DFT-PBEsol gives Zn<sub>6</sub>Pd<sub>2</sub>Pt in C2/m (under biaxial strain of -2.25% in the (001) plane) a cell volume per atom of 13.7 Å³ per atom.

DFT-r2SCAN predicts that Zn<sub>2</sub>Ag<sub>5</sub>Cd in I4/mmm has a cell volume per atom of 16.9 Å³ per atom.

BEEF-vdW gives InCuCo in I4mm (at a pressure of 4 GPa) a cell volume per atom of 14.2 Å³ per atom.

DFT-r2SCAN predicts that SnInRhCa in Cmc2<sub>1</sub> (at a pressure of 2 GPa) has a cell volume per atom of 21.6 Å³ per atom.